DFT results

Calculations on Na₃SbSeS₃ (#160) with r2SCAN, of the electrons alone, at long wavelengths yield a RI of 2.133 and a refractive index anisotropy (Δn) of 0.079.
With r2SCAN, of the electrons alone, at long wavelengths, we obtain for LiSbO₂ (#15) a RI of 2.191 and a refractive index anisotropy (Δn) of 0.351.
Calculations on Ba[BO(OH)2]2 (C2/m) with r2SCAN, of the electrons alone, at long wavelengths yield a RI of 1.572 and a refractive index anisotropy (Δn) of 0.151.
Calculations on BaCu₂Te₂ (#62) with r2SCAN, of the electrons alone, at long wavelengths yield a RI of 3.214 and a refractive index anisotropy (Δn) of 0.201.
With r2SCAN, of the electrons alone, at long wavelengths, we obtain for Cs₈Ta₇SbF₄₈ (#148) a RI of 1.458 and a refractive index anisotropy (Δn) of 0.018.
With r2SCAN, of the electrons alone, at long wavelengths, we obtain for AlVO4 (Fd-3m) a RI of 2.005 and a refractive index anisotropy (Δn) of 0.000.
Calculations on (H₃O)LiSO₄ (#1) with r2SCAN, of the electrons alone, at long wavelengths yield a RI of 1.477 and a refractive index anisotropy (Δn) of 0.038.
Experimentally, AlO(OH) (diaspore, Pnma) has a size of the birefringence of 0.048 (at 589 nm, gamma minus alpha). Experimentally, AlO(OH) (boehmite, Cmcm) has a refractive index of 1.66 (at 589 nm, average over directions). Calculations on δ-AlO(OH) (#31) with HSE06, of the electrons alone, at long wavelengths yield a RI of 1.726 and a refractive index anisotropy (Δn) of 0.059.
With r2SCAN, of the electrons alone, at long wavelengths, we obtain for NaMg₄(AsO₄)₃ (#122) a RI of 1.707 and a refractive index anisotropy (Δn) of 0.041.
Calculations on CsAsTeO₆ (#149) with r2SCAN, of the electrons alone, at long wavelengths yield a RI of 1.714 and a refractive index anisotropy (Δn) of 0.197.
Calculations on orthorhombic Li₄SnS₄ with r2SCAN, of the electrons alone, at long wavelengths yield a RI of 2.042 and a refractive index anisotropy (Δn) of 0.139.
With r2SCAN, of the electrons alone, at long wavelengths, we obtain for Sr₂Ta₂O₇ (#36) a RI of 2.031 and a refractive index anisotropy (Δn) of 0.082.
Calculations on UTiNb2O10 (Fddd) with r2SCAN, of the electrons alone, at long wavelengths yield a RI of 2.235 and a refractive index anisotropy (Δn) of 0.192.
Calculations on NbP5O15 (C2) with r2SCAN, of the electrons alone, at long wavelengths yield a RI of 1.692 and a refractive index anisotropy (Δn) of 0.064.
With r2SCAN, of the electrons alone, at long wavelengths, we obtain for Ba4O3(O2) (Pm) a RI of 1.947 and a refractive index anisotropy (Δn) of 0.064.
Calculations on SrPbO₂ (#15) with r2SCAN, of the electrons alone, at long wavelengths yield a RI of 2.318 and a refractive index anisotropy (Δn) of 0.074.
In the lab, NaH (B1, Fm-3m) shows a refractive index of 1.47 (at 589 nm). Calculations on NaH (#216) with r2SCAN, of the electrons alone, at long wavelengths yield a RI of 1.604 and a refractive index anisotropy (Δn) of 0.000.
With r2SCAN, of the electrons alone, at long wavelengths, we obtain for CaZn(SCN)₄ (#82) a RI of 1.770 and a refractive index anisotropy (Δn) of 0.416.
Measurements on GeS (Pnma) find a refractive index of 3.5 (single crystal, 298 K, zero-frequency limit, electronic part only). Calculations on GeS (P63mc) with r2SCAN, of the electrons alone, at long wavelengths yield a RI of 2.337 and a refractive index anisotropy (Δn) of 0.849.
Measurements on Zn2(SeO3)Cl2 (Pccn) find a refractive index of 1.709 (sophiite, at 589 nm, least principal value). With r2SCAN, of the electrons alone, at long wavelengths, we obtain for orthorhombic Zn₂(SeO₃)Cl₂ a RI of 1.769 and a refractive index anisotropy (Δn) of 0.028.
With r2SCAN, of the electrons alone, at long wavelengths, we obtain for Bi₂AlReO₈ (#6) a RI of 1.885 and a refractive index anisotropy (Δn) of 0.120.
With r2SCAN, of the electrons alone, at long wavelengths, we obtain for CsLuO₂ (#146) a RI of 1.692 and a refractive index anisotropy (Δn) of 0.026.
With r2SCAN, of the electrons alone, at long wavelengths, we obtain for NaTl₂ScF₆ (#225) a RI of 1.696 and a refractive index anisotropy (Δn) of 0.000.
Calculations on NaCdF₃ (#62) with r2SCAN, of the electrons alone, at long wavelengths yield a RI of 1.493 and a refractive index anisotropy (Δn) of 0.005.
Calculations on SrTh₂N₂F₄ (#139) with r2SCAN, of the electrons alone yield a RI of 1.973 and a refractive index anisotropy (Δn) of 0.322.
With r2SCAN, of the electrons alone, at long wavelengths, we obtain for Cs₃Na₃Lu₂F₁₂ (#230) a RI of 1.413 and a refractive index anisotropy (Δn) of 0.000.
With r2SCAN, of the electrons alone, at long wavelengths, we obtain for LuBO₃ (#12) a RI of 1.740 and a refractive index anisotropy (Δn) of 0.085.
Calculations on CsNaLi₃Cl₅ (#6) with PBEsol, of the electrons alone, at long wavelengths yield a RI of 1.621 and a refractive index anisotropy (Δn) of 0.031.
Measurements on Na3PO4 (P-421c) find a refractive index of 1.499 (at 589 nm, middle principal value). Calculations on α-Na₃PO₄ with r2SCAN, of the electrons alone, at long wavelengths yield a RI of 1.510 and a refractive index anisotropy (Δn) of 0.004.
Calculations on Pb(BF4)F (Cm) with r2SCAN, of the electrons alone, at long wavelengths yield a RI of 1.561 and a refractive index anisotropy (Δn) of 0.150.
Calculations on AgPbScS₃ (#44) with r2SCAN, of the electrons alone, at long wavelengths yield a RI of 2.968 and a refractive index anisotropy (Δn) of 0.166.
With r2SCAN, of the electrons alone, at long wavelengths, we obtain for LiV₂ReO₉ (#156) a RI of 1.702 and a refractive index anisotropy (Δn) of 0.243.